Calculations on alpha-WB (space group I41/amd) with r2SCAN, from the optical spectrum yield a plasma energy of the free electrons of 5.90 eV.
Calculations on NbPSe (space group Immm) with r2SCAN, from the optical spectrum yield a plasma energy of the free electrons of 2.98 eV.